DFT results

amorphous HfO2 with 6.7 OH per 100 Å² of surface, dicarbonyl(cyclopentadienyl)(ethyl)ruthenium adsorbed, cell footprint 1.19 nm² by r2SCAN+rVV10 (remark: one patch of a glass that a learned potential made) -> minimum interatomic distance between O of the adsorbed molecule and H of the substrate surface 2.13 Å, net charge of the adsorbed molecule by Bader charge analysis -0.02 e
ZnInGaO4 (space group R3m), lead substitutional on gallium (Pb_Ga) by DD-RSH-CAM -> distance between Pb and its nearest neighbor O in the +1 charge state 2.05 Å, Pb off-site displacement, q = +1 0.02 Å, distance between Pb and its nearest neighbor O in the 0 charge state 2.14 Å, Pb off-site displacement, q = 0 0.04 Å, distance between Pb and its nearest neighbor O in the -1 charge state 2.25 Å, Pb off-site displacement, q = -1 0.11 Å
α-quartz SiO2 (space group P3221), Cu on Si's site, charge +1, spin 2, about C2 symmetry, nucleus: O with 2 Si at 1.61 to 1.62 Å, 4.01 Å from the atom with the most spin, mean of 2 alike by HSE (remark: a lower, rearranged state exists) -> isotropic ¹⁷O HFCC -0.12 MHz, ¹⁷O axial hyperfine parameter b with A∥ = a + 2b -1.55 MHz, e²qQ/h for ¹⁷O -5.18 MHz, η_EFG 0.40, Voronoi spin population of the atom 0.032 electrons, l = 1 component of the spin population in the atom's PAW sphere 0.029 electrons
diamond cubic Si, substitutional tin dopant neighboring the carbon interstitial (Sn_Si–C_i), charge 0, atom: Si with 1 C at 1.79 Å, 3 Si at 2.32 to 2.64 Å and 1 Sn at 2.67 Å, 1.8 Å from the defect by HSE06 ΔSCF on r2SCAN geometries (remark: such values missed their lab check; one k-point can split like atoms by about 0.3 eV; the frozen core may make Si's shifts 10 to 20% too large) -> Si 2p binding energy shift with respect to the pristine bulk 0.21 eV
alpha-Al2O3, iron interstitial (Fe_i), charge +1, spin 3/2, about Ci symmetry, nucleus: Al with 6 O at 1.84 to 2.03 Å and 1 Fe at 2.19 Å, 2.19 Å from the atom with the most spin, mean of 2 alike by DD-PBE0 on HSE06 geometries (remark: the isotropic part lacks core polarization) -> ²⁷Al isotropic hyperfine coupling constant -22.7 MHz, b(²⁷Al) = (A∥ − A_iso)/2 0.82 MHz
0.25 ML O(hcp)/Ru(0001) in the (2×2) phase, reaction Hf(NMe2)4 → C8H23HfN4* + H* (by C-H scission, on the surface's metal atoms; Hf(NMe2)4 = tetrakis(dimethylamido)hafnium), cell footprint 1.01 nm² by r2SCAN+rVV10 (remark: crowded by its periodic images) -> C–H separation at the saddle point for the bond that breaks 2.26 Å, lower bound on the imaginary frequency along the reaction coordinate at the transition state 355 cm^-1, ZPE contribution to the energy of the transition state measured from the separated reactants -0.04 eV
NH3-assisted hydrolysis of the Si–O bond in the SiO2 cluster model Si(OH)F2-OSiH3 in aqueous solution, 3 additional explicit H₂O, etchant at 1 mol L⁻¹, alternative pathway (associative) rather than the lowest found by PBE0-D3(BJ)/SMD//B3LYP-D4 (remark: this method missed its lab check) -> Gibbs energy of activation at 25 °C taken as the largest increase from the reactants or any preceding minimum 61.6 kJ/mol
Cu (space group Fm-3m), cleavage through a sheet of Sb on Cu sites in the (111) plane, 4.52 Sb per nm² or 1 per 4 primitive cells of the plane, neutral cell, cut between atomic planes 2.06 Å apart by r2SCAN+rVV10 on r2SCAN geometries (remark: the same calculation in r2SCAN missed its lab check) -> change in relaxed cleavage energy per antimony atom (energy of segregation from the crystal to the cleaved surface, negative means embrittlement) -2.08 eV, relative shift of the relaxed separation work from the pure-crystal value -40.5 %